Computed values

Within r2SCAN-D4//ωB97X-D3(BJ), e + AlCl(NH₂) → Cl + Al(NH₂)+ + 2e (dissociative ionization, gas phase) (remark: not checked against measurements) is found to have a thermochemical threshold energy at 0 K of 11.83 eV. Within CCSD(T)//ωB97X-D3(BJ), the ScCl₂(AsH₃) + Cl⁻ channel of DEA to gaseous ScCl₃(AsH₃) (remark: not checked against measurements) is found to have a thermochemical threshold energy at 0 K of 1.99 eV. Within PBE0-D3(BJ)//ωB97X-D3(BJ), the gas-phase dissociative ionization e⁻ + TaClBr2 → TaClBr + Br⁺ + 2 e⁻ (remark: not checked against measurements; a ground state's spin is unsure) is found to have a thermochemical threshold energy at 0 K of 15.82 eV. the gas-phase ion-pair formation e⁻ + AlClBr2 → AlBr2⁺ + Cl⁻ + e⁻ was studied in ωB97M-V//ωB97X-D3(BJ) (remark: not checked against measurements), where its thermochemical threshold energy at 0 K equals 8.84 eV. the polar dissociation of an isolated SiCl₃(NH₃) molecule to SiCl₂(NH₃)⁺ and Cl⁻ by electron impact was studied in ωB97M-V//ωB97X-D3(BJ) (remark: not checked against measurements), where its thermochemical threshold energy at 0 K equals 6.48 eV. F⁻ formation from gaseous W(CF₃)F₅ by electron-induced ion-pair dissociation, leaving a rearranged W(CF₃)F₄⁺ fragment was studied in B2GP-PLYP-D3(BJ)//ωB97X-D3(BJ) (remark: not checked against measurements), where its thermochemical threshold energy at 0 K equals 10.00 eV. Within ωB97M-V//ωB97X-D3(BJ), the gas-phase dissociative ionization e⁻ + ZrCl4(SMe2) → ZrCl4 + Me2S⁺ + 2 e⁻ (remark: not checked against measurements) is found to have a thermochemical threshold energy at 0 K of 9.34 eV. the gas-phase dissociative ionization e⁻ + Cu(NMe2)2 → Cu(NMe2) + NMe2⁺ + 2 e⁻ was studied in r2SCAN-D4//ωB97X-D3(BJ) (remark: not checked against measurements; a ground state's spin is unsure; the ion is taken intact, though it has a lower isomer), where its thermochemical threshold energy at 0 K equals 11.62 eV. the gas-phase dissociative electron attachment e⁻ + GeOI → GeI⁻ + O was studied in r2SCAN-D4//ωB97X-D3(BJ) (remark: not checked against measurements), where its thermochemical threshold energy at 0 K equals 2.79 eV. Within r2SCAN-D4//ωB97X-D3(BJ), the gas-phase dissociative electron attachment e⁻ + TiF3(NMe2) → TiF2(NMe2)⁻ + F (remark: not checked against measurements; a ground state's spin is unsure) is found to have a thermochemical threshold energy at 0 K of 5.71 eV. the gas-phase ion-pair formation e⁻ + SnMe3(SMe) → SnMe3⁺ + SMe⁻ + e⁻ was studied in B2GP-PLYP-D3(BJ)//ωB97X-D3(BJ) (remark: not checked against measurements), where its thermochemical threshold energy at 0 K equals 7.66 eV. Within PBE0-D3(BJ)//ωB97X-D3(BJ), the gas-phase dissociative electron attachment e⁻ + GaMe(OtBu) → GaMe + OtBu⁻ (remark: not checked against measurements) is found to have a thermochemical threshold energy at 0 K of 0.68 eV. the appearance of S⁺ from gaseous SiS₂ under electron impact (co-products: SiS + 2 e⁻) was studied in ωB97M-V//ωB97X-D3(BJ) (remark: not checked against measurements), where its thermochemical threshold energy at 0 K equals 13.78 eV. electron-impact cracking of SiH₂(NSi₂H₆) gas to SiH₂⁺ + NSi₂H₆ + 2e⁻ was studied in PBE0-D3(BJ)//ωB97X-D3(BJ) (remark: not checked against measurements), where its thermochemical threshold energy at 0 K equals 12.74 eV. Within PBE0-D3(BJ)//ωB97X-D3(BJ), the gas-phase dissociative electron attachment e⁻ + InMe2 → InMe⁻ + CH3 (remark: not checked against measurements) is found to have a thermochemical threshold energy at 0 K of 0.90 eV. the gas-phase dissociative electron attachment e⁻ + MoCpMe(CO)3 → MoMe(CO)3⁻ + Cp was studied in ωB97M-V//ωB97X-D3(BJ) (remark: not checked against measurements), where its thermochemical threshold energy at 0 K equals 1.57 eV. Within r2SCAN-D4//ωB97X-D3(BJ), the gas-phase dissociative electron attachment e⁻ + GeCl(OMe) → GeCl + OCH3⁻ (remark: not checked against measurements) is found to have a thermochemical threshold energy at 0 K of 2.38 eV. Within r2SCAN-D4//ωB97X-D3(BJ), e + VOF₂ → F + VOF+ + 2e (dissociative ionization, gas phase) (remark: not checked against measurements) is found to have a thermochemical threshold energy at 0 K of 14.54 eV. Within CCSD(T)//ωB97X-D3(BJ), the polar dissociation of an isolated SiFClBr₂ molecule to SiFBr₂⁺ and Cl⁻ by electron impact (remark: not checked against measurements) is found to have a thermochemical threshold energy at 0 K of 9.05 eV. gas-phase negative ion formation via e⁻ + FeH₂(CO)₂ → FeH(CO)₂⁻ + H was studied in r2SCAN-D4//ωB97X-D3(BJ) (remark: not checked against measurements), where its thermochemical threshold energy at 0 K equals 0.49 eV. the appearance of I⁺ from gaseous VI₃ under electron impact (co-products: VI₂ + 2 e⁻) was studied in PBE0-D3(BJ)//ωB97X-D3(BJ) (remark: not checked against measurements; includes a large, rough spin-orbit shift), where its thermochemical threshold energy at 0 K equals 12.47 eV. Within ωB97M-V//ωB97X-D3(BJ), the polar dissociation of an isolated CFClBrI molecule to CClBrI⁺ and F⁻ by electron impact (remark: not checked against measurements) is found to have a thermochemical threshold energy at 0 K of 8.84 eV. Within CCSD(T)//ωB97X-D3(BJ), the gas-phase dissociative ionization e⁻ + Hdmap → (CH3)2NCH2CHCH3 + OH⁺ + 2 e⁻ (parent molecule: 1-dimethylamino-2-propanol) is found to have a thermochemical threshold energy at 0 K of 17.06 eV. gas-phase negative ion formation via e⁻ + GeHFCl₂ → GeHFCl⁻ + Cl was studied in B2GP-PLYP-D3(BJ)//ωB97X-D3(BJ) (remark: not checked against measurements), where its thermochemical threshold energy at 0 K equals 1.22 eV. Within B2GP-PLYP-D3(BJ)//ωB97X-D3(BJ), gas-phase negative ion formation via e⁻ + YCl₂(NCO) → YCl(NCO)⁻ + Cl (remark: not checked against measurements) is found to have a thermochemical threshold energy at 0 K of 3.68 eV. the gas-phase DEA channel Al(NCO)₂ + e⁻ → Al(NCO)⁻ + NCO was studied in CCSD(T)//ωB97X-D3(BJ) (remark: not checked against measurements), where its thermochemical threshold energy at 0 K equals 2.94 eV. the gas-phase dissociative electron attachment e⁻ + BH2(OiPr) → BH(OiPr) + H⁻ was studied in r2SCAN-D4//ωB97X-D3(BJ) (remark: not checked against measurements), where its thermochemical threshold energy at 0 K equals 3.53 eV. the W⁺ + PF₃ + 2e⁻ product channel in the electron ionization of gas-phase W(PF₃) was studied in CCSD(T)//ωB97X-D3(BJ) (remark: not checked against measurements; a ground state's spin is unsure), where its thermochemical threshold energy at 0 K equals 8.50 eV. Within ωB97M-V//ωB97X-D3(BJ), the gas-phase dissociative electron attachment e⁻ + Zn(nBu) → Zn + nBu⁻ (remark: not checked against measurements) is found to have a thermochemical threshold energy at 0 K of 0.47 eV. electron attachment to an isolated Ir(CO)(PF₃) molecule with dissociation into neutral Ir(CO) and the PF₃⁻ anion was studied in CCSD(T)//ωB97X-D3(BJ) (remark: not checked against measurements), where its thermochemical threshold energy at 0 K equals 2.27 eV. the gas-phase dissociative electron attachment e⁻ + GeHMe3 → GeHMe2⁻ + CH3 was studied in B2GP-PLYP-D3(BJ)//ωB97X-D3(BJ) (remark: not checked against measurements), where its thermochemical threshold energy at 0 K equals 2.16 eV. Within ωB97M-V//ωB97X-D3(BJ), the gas-phase dissociative electron attachment e⁻ + Sn(hmds) → Sn⁻ + hmds (hmds: bis(trimethylsilyl)amido) (remark: not checked against measurements) is found to have a thermochemical threshold energy at 0 K of 2.10 eV.